## Mo(110) with half a monolayer of O adsorbed at three-fold hollows in a (2×1) pattern, surface Mo atom (bonded to O, H and 10 Mo; 1.1 Å below the adsorbate-free surface's top heavy atom) beside intact adsorbed B2H6, adsorbed at an areal density of 0.89/nm²
r2SCAN ΔSCF on r2SCAN+rVV10 geometries results
remark: its lab check passed, but had no case like this; at best metastable, as a reacted form is lower
core-level Mo 3d5/2 binding energy (from the Fermi level, calibrated to one measured line): 228.05 eV
core-level Mo 3d5/2 binding-energy shift (relative to the substrate's own line): 0.15 eV
initial-state part of the Mo 3d5/2 shift (relative to the substrate's own line): 0.30 eV
final-state (screening) part of the Mo 3d5/2 shift (relative to the substrate's own line): -0.15 eV